Simulation summary

At the HSE level, C on B's site next to C on B's site in h-BN [P63/mmc] (at the measured lattice, charge +1, spin 1/2, about C2v symmetry, nucleus: B with 3 N at 1.42 to 1.52 Å, 2.49 Å from the atom with the most spin) (remark: in a test radical the isotropic part was over 25% off the all-electron value) shows an isotropic ¹¹B hyperfine coupling a of 1.90 MHz and an axial ¹¹B hyperfine coupling b (A∥ = a + 2b) of -0.31 MHz.